Calculated properties

We ran PET-OMat-S (machine-learned potential) on Fe substituting for Co (site 2 of 3) in La2Co5B4 (space group Fmmm) (1 in 15) and found that its energy of substitution is 0.12 eV.
We ran DFT-LDA on In substituting for Si in CrB-type YSi (space group Cmcm) (1 in 16) (remark: doubtful: it includes the strain energy of another functional's geometry) and found that its energy of substitution is 1.06 eV.
When Ge_As (site 2 of 2) in In3N2As (space group P3m1) (1-in-6 replacement) is calculated with r²SCAN (remark: doubtful), the energy of substitution is 0.85 eV.
We ran GGA-PBEsol on Mo_Sn (3-fold site) in tin oxide (Sn3O4) (space group P21/c) (1-in-12 replacement) (remark: doubtful: it includes the strain energy of another functional's geometry) and found that its energy of substitution is 3.37 eV.